First-principles data

Zr4Ta4AgAu3 in I4mm by GGA-PBEsol -> density of states within about 0.4 eV of the Fermi level 0.811 states/eV per atom
Hf2Mo3Pt in No. 166, on the lattice of Hf2Ta3Pt by r²SCAN -> lowest optical phonon at the zone centre (negative if imaginary) 57.96 cm⁻¹